{"formula": "silver metaborate", "sg": "I-4m2", "xc": "r²SCAN", "total magnetic moment per atom [μ_B/atom]": 0.0}